DFT results

Compound & System & Method & Remark & Result \\
\hline
bare Mo(110) facet & reaction MoO2Cl2 → MoO2Cl* + Cl* (dissociative adsorption), cell cross-section 1.12 nm² parallel to the surface & RPBE//r2SCAN+rVV10 & not checked against measurements; other bonds change too & energy change on going from the separated reactants to the product -2.69 eV \\
amorphous SiO$_{2}$ with a methylated surface, used as a model of SiOCH, having 2.8 Si-CH$_{3}$ and 1.4 OH per square nanometer & reaction O-H* + HfCpCl3 → O-HfCl3* + CpH (HfCpCl3 = trichloro(cyclopentadienyl)hafnium), cell footprint 1.45 nm² & ωB97M-V//r2SCAN+rVV10 & not checked against measurements; one patch of a glass that a learned potential made; the slab may have a lower form & ΔE, separated reactants → adsorbed products -0.80 eV; reaction energy between isolated reactants and isolated products -0.06 eV; reaction energy from the separated reactants to the separated products, with the surface annealed -0.17 eV; desorption energy of the gaseous by-product 0.74 eV \\
SiH$_{3}$OC(CF$_{3}$)(CHC(CF$_{3}$)(O))* → SiH$_{2}$OC(CF$_{3}$)(CHC(CF$_{3}$)(O))* + H* on Ir(211) & - & rev-vdW-DF2 & not checked against measurements; a pose with a barely broken bond is lower & reaction energy at infinite separation of the adsorbed species -1.78 eV \\
bare Cu(111) & reaction ethanedithiol → HS* + C2H4* + HS* (in which further bonds part too; ethanedithiol = 1,2-ethanedithiol), 0.88 nm² cell & rev-vdW-DF2//r2SCAN+rVV10 & not checked against measurements; other bonds change too & ΔE, separated reactants → adsorbed products -1.87 eV \\
acac* → CH$_{3}$C(O)CC(CH$_{3}$)O* + H* reaction on aluminum/nickel-terminated NiAl(110) & acac: acetylacetonate & optB88-vdW//rev-vdW-DF2 & not checked against measurements & reaction energy at infinite separation of the adsorbed species 0.07 eV \\
Al(CH$_{3}$)$_{2}$Cl(ads) → Al(CH$_{3}$)Cl(ads) + CH$_{3}$(ads) on mixed-terminated (Al/Rh) RhAl(110) & - & optB88-vdW//rev-vdW-DF2 & this method puts whole depositions too far uphill & reaction energy at infinite separation of the adsorbed species -0.11 eV \\
reaction TaCp(CO)2* → TaCp(CO)* + CO* on Si-terminated TaSi2(10-12) & - & RPBE//rev-vdW-DF2 & this method puts whole depositions too far uphill; the surface itself rearranges & reaction energy at infinite separation of the adsorbed species -0.33 eV \\
surface reaction CCO_ads → CO_ads + C$_{ads}$ over Ru(10$\bar{1}$5) & - & RPBE//rev-vdW-DF2 & not checked against measurements & reaction energy at infinite separation of the adsorbed species -0.33 eV \\
the reaction cyclo[C(CF3)CHC(CF3)OSiHO]* → SiHOC(CF3)(CHC(CF3)(O))* on Rh(111) & - & rev-vdW-DF2 & not checked against measurements & reaction energy at infinite separation of the adsorbed species 0.40 eV \\
bare W(110) & reaction MoO2Cl2 → MoO2Cl* + Cl* at a full inhibitor layer of bis(dimethylamino)dimethylsilane (bound by SiMe2(NMe2)2 → SiC4H12N* + C2H6N*; 1.3 per nm²), less one molecule per cell,, 1.48 nm² cell & optB88-vdW//r2SCAN+rVV10 & not checked against measurements & ΔE, separated reactants → adsorbed products -4.91 eV \\
reaction MeCpH* → (MeCp)* + H* on Al/Sc-terminated Al3Sc(111) & MeCpH: 1-methylcyclopentadiene & r2SCAN+rVV10//rev-vdW-DF2 & not checked against measurements & reaction energy at infinite separation of the adsorbed species -0.78 eV \\
SiH$_{2}$N(CH$_{3}$)$_{2}$* dissociation to SiHN(CH$_{3}$)$_{2}$* and H* on NiSi(010) with mixed Ni/Si termination (indexed with b < a < c) & - & rev-vdW-DF2 & not checked against measurements & reaction energy at infinite separation of the adsorbed species -0.42 eV \\
reaction SiH4* + I* → SiH3* + HI* on Si-terminated ZrSi2(021) (axes c < a < b) & - & RPBE//rev-vdW-DF2 & not checked against measurements & reaction energy at infinite separation of the adsorbed species 0.61 eV \\
elementary step AlH(CH$_{3}$)$_{2}$Cl* → AlH(CH$_{3}$)Cl* + CH$_{3}$* on Al-terminated γ-phase TiAl(110) & - & rev-vdW-DF2 & this method puts whole depositions too far uphill; a bond is so stretched that an adsorbate may be little more than its pieces & reaction energy at infinite separation of the adsorbed species 0.03 eV \\
the reaction cyclo[C(CHCH2)CHCHCHCH]* → cyclo[C(CCH2)CHCHCHCH]* + H* on Al/Ir-terminated IrAl(110) & - & optB88-vdW//rev-vdW-DF2 & not checked against measurements & reaction energy at infinite separation of the adsorbed species 0.51 eV \\
amorphous Ta$_{2}$O$_{5}$ surface with an OH density of 4.7 nm⁻² & reaction O-H* + RuCpEt(CO)2 → O-Ru(C5H5)(CO)2* + C2H6 (RuCpEt(CO)2 = dicarbonyl(cyclopentadienyl)(ethyl)ruthenium), cell footprint 1.27 nm² & r2SCAN+rVV10 & not checked against measurements; one patch of a glass that a learned potential made; the slab has a lower form & ΔE, separated reactants → adsorbed products -1.53 eV; reaction energy between isolated reactants and isolated products -1.28 eV; reaction energy from the separated reactants to the separated products, with the surface annealed -1.38 eV; desorption energy of the gaseous by-product 0.25 eV \\
TiN(100) (clean surface) & reaction [C4H7O]* + Ru(tmm)(CO)3 → [C4H7O]Ru(tmm)(CO)2* + CO (Ru(tmm)(CO)3 = tricarbonyl(trimethylenemethane)ruthenium) at a full inhibitor layer of butanal (bound by butanal → C4H7O* + ½ H2; 5.6 per nm²), cell footprint 1.78 nm² & r2SCAN+rVV10 & not checked against measurements; the separated products may be too high & reaction energy between isolated reactants and isolated products 2.26 eV \\
Ta(CH$_{3}$)Cl* dissociation to TaCl* + CH$_{3}$* on Al$_{3}$Ta(110)-Al & - & optB88-vdW//rev-vdW-DF2 & this method puts whole depositions too far uphill & reaction energy at infinite separation of the adsorbed species 0.32 eV \\
*MoO(NH$_{3}$)Cl → *MoOCl + *NH$_{3}$ on β-Mo$_{2}$N(001) (Mo/N-terminated) & - & optB88-vdW//rev-vdW-DF2 & this method puts whole depositions too far uphill; the program warned about an electronic state & reaction energy at infinite separation of the adsorbed species -0.22 eV \\
hydrogen loss from adsorbed CH$_{2}$CH (CH$_{2}$CH* → C$_{2}$H$_{2}$* + H*) on the Mo/Si-terminated (110) slab of tetragonal MoSi$_{2}$ & - & RPBE//rev-vdW-DF2 & not checked against measurements & reaction energy at infinite separation of the adsorbed species -0.26 eV \\
the reaction CCCCC* → CCCC* + C* on Si-terminated CoSi2(111) & - & optB88-vdW//rev-vdW-DF2 & not checked against measurements; the surface itself rearranges & reaction energy at infinite separation of the adsorbed species 1.10 eV \\
reaction Ti(N(CH3)2)4* → Ti(CH3NCH2)(N(CH3)2)3* + H* on Al-terminated Al3Ti(110) & - & rev-vdW-DF2 & this method puts whole depositions too far uphill & reaction energy at infinite separation of the adsorbed species 0.13 eV \\
amorphous Al2O3 with 7.2 OH per nm² & reaction O-H* + Ru(EtCp)2 → O-Ru(EtCp)* + EtCpH (Ru(EtCp)2 = bis(ethylcyclopentadienyl)ruthenium) at a full inhibitor layer of (dimethylamino)trimethylsilane (bound by SiMe3(NMe2) + H* → SiC3H9* + C2H7N; 2.7 per nm²), 1.11 nm² cell & rev-vdW-DF2//r2SCAN+rVV10 & not checked against measurements; one patch of a glass that a learned potential made; the slab has a lower form & reaction energy between isolated reactants and isolated products 1.99 eV \\
amorphous Si$_{3}$N$_{4}$ with NH$_{2}$ and NH surface densities of 4.3 and 4.3 nm⁻² & etch step (*N)2SiF2 + HCl(g) → (*N)SiClF2 + *NH (HCl breaking the Si-N back bond; once the site has reacted with 1 HF), Si site, starting coordination 2 F (1.59, 1.61 Å) + 2 N (1.73, 1.75 Å), rupture of the 1.73 Å bond, lateral cell area 1.16 nm² & HSE06-D3(BJ)//r2SCAN+rVV10 & not checked against measurements; its edge-sharing tetrahedra may be unusually reactive; one patch of a glass that a learned potential made; one site of one small amorphous model; the surface is metastable, as it has a lower form & E$_{rxn}$ (product minus isolated reactants) 0.62 eV \\
hydroxylated monoclinic ZrO$_{2}$($\bar{1}$11) with 4.5 bridging OH/nm² & reaction O-H* + O-Hf(NEtMe)3* → (O)2Hf(NEtMe)2* + HNEtMe (later ligand exchange; following O-H* + Hf(NEtMe)4 → O-Hf(NEtMe)3* + HNEtMe; the grafted Hf is bonded to two O of the surface), cell cross-section 1.33 nm² parallel to the surface & HSE06-D3(BJ)//r2SCAN+rVV10 & not checked against measurements & reaction energy to the separated products at the best site found 0.95 eV; surface reaction energy excluding product desorption 0.94 eV \\
elementary step CHCCHCHC* + * → CCHCHC* + CH* on Co(0001) & - & rev-vdW-DF2 & not checked against measurements & reaction energy at infinite separation of the adsorbed species 0.38 eV \\
SiOCN glass (H atomic fraction 11%, model stoichiometry Si$_{40}$O$_{40}$N$_{18}$C$_{10}$H$_{14}$) & reaction Si-N + H2 → Si-H + H-N of one molecule with one Si-N bond, single representative site, bond length 1.73 Å, nearest neighbors 2 O, 1 N and 1 C for the attacked Si and 3 Si for the leaving N, Si–N–Si angles of 116° and 118° with the breaking bond & rev-vdW-DF2 on r2SCAN+rVV10 geometries & the same calculation in r2SCAN+rVV10 missed its lab check on reaction energies; the glass is a bond-switching model; the attacked bond doesn't fully break & energy change on reaction, starting from the free gas and the gas-free glass (negative when favoured) 1.69 eV \\
dissociation of cyclo[CH$_{2}$CH$_{2}$CH$_{2}$CH$_{2}$CH$_{2}$CH$_{2}$]* into cyclo[CH$_{2}$CH$_{2}$CH$_{2}$CH$_{2}$CH$_{2}$CH]* and H* on the Si-terminated (112) surface of tetragonal WSi$_{2}$ & - & optB88-vdW//rev-vdW-DF2 & not checked against measurements & reaction energy at infinite separation of the adsorbed species -0.84 eV \\
CH$_{2}$CN(a) → CHCN(a) + H(a) on the Ni(111) facet & - & rev-vdW-DF2 & not checked against measurements & reaction energy at infinite separation of the adsorbed species 0.12 eV \\
Ta(NH$_{3}$)I$_{4}$* dissociation into TaI$_{4}$* + NH$_{3}$* on the nitrogen-terminated (10$\bar{1}$1) surface of ε-TaN & - & rev-vdW-DF2 & this method puts whole depositions too far uphill & reaction energy at infinite separation of the adsorbed species -0.55 eV \\
bond-breaking step that turns adsorbed N$_{2}$H$_{4}$ into adsorbed NH$_{2}$NH plus hydrogen adatom on Hf/N-terminated HfN(100) & - & optB88-vdW//rev-vdW-DF2 & not checked against measurements; the program warned about an electronic state & reaction energy at infinite separation of the adsorbed species -0.89 eV \\
bare C54-TiSi2(001) & reaction SiMe2(NMe2)2 → SiMe2(NMe2)* + NMe2* (with further changes of bonds; SiMe2(NMe2)2 = bis(dimethylamino)dimethylsilane), 1.57 nm² cell & RPBE//r2SCAN+rVV10 & not checked against measurements; other bonds change too; the slab has a lower form & ΔE, separated reactants → adsorbed products 0.04 eV \\